DFT results

Task: estimate the HSE06 result for IrRh3 (I4/mmm).
Answer: E<sub>f</sub> -0.02 eV per atom